compound; case; functional; remark; ¹¹⁵In isotropic hyperfine coupling constant [MHz]; ¹¹⁵In A-tensor principal value (smallest by absolute value) [MHz]; principal ¹¹⁵In hyperfine coupling constant of intermediate magnitude [MHz]; ¹¹⁵In hyperfine interaction along the principal axis of strongest coupling [MHz]
amorphous InGaZnO4 of low density (5.53 g/cm³); "In atom (neighbours O at 2.06, 2.11, 2.17 and 2.18 Å; nearest metal Ga at 3.01 Å; 1.95 Å from the defect) at an O vacancy (charge +1; the missing O was bonded to 3 In; nearest metals In at 1.9 Å, In at 2.0 Å, In at 2.6 Å, Ga at 2.9 Å and In at 3.1 Å)"; r²SCAN; "not checked against measurements; a learned potential made the glass; this method's Ga and In couplings were 30 to 70% too small in two measured radicals; the isotropic part lacks core polarization; this form is never the stable one in HSE06"; 1415; 1356; 1363; 1527